First-principles data

Within B3LYP-D4/C-PCM with no outer waters, [RuF(H2O)5]+ in water (S = 0 state in an octahedral environment) is found to have a ruthenium–fluorine bond length of 2.055 angstrom, a minimum Ru–O(H2O) bond distance of 2.139 angstrom and a longest Ru–OH2 bond length of 2.174 angstrom.
Within B3LYP-D4/C-PCM with no outer waters, [RuF2(H2O)4]²⁺ in aqueous solution (octahedral coordination, spin triplet) is found to have a ruthenium–fluorine bond length of 1.860 angstrom and a Ru–O distance to the aqua ligand of 2.027 angstrom.
Within B3LYP-D4/C-PCM with no outer waters, the neutral complex [RuF2(OH)(H2O)3] in water (doublet state, octahedral geometry) is found to have a ruthenium–fluorine bond length of 1.993 angstrom, a bond length R(Ru–OH) of 1.939 angstrom, a minimum Ru–O(H2O) bond distance of 2.111 angstrom and a longest Ru–OH2 bond length of 2.156 angstrom.